{"compound": "bare (0001) β-Si₃N₄", "system": "surface N atom (bonded to 2 Si, and to Zr of the adsorbate; 0.3 Å below the adsorbate-free surface's top heavy atom; one of 3 alike) beside intact adsorbed ZrCp(NMe2)3, adsorbed at an areal density of 0.67/nm²", "method": "HSE06 ΔSCF on r2SCAN+rVV10 geometries", "remark": "its lab check passed, but had no case like this; the surface is metastable, as it has a lower form; partly dissociated, with a bond stretched by over 18%", "N 1s binding energy (referenced to the vacuum level of the adsorbate-free surface, calibrated to one measured line) [eV]": 402.01, "ΔE_B(N 1s) relative to the substrate line [eV]": -0.65}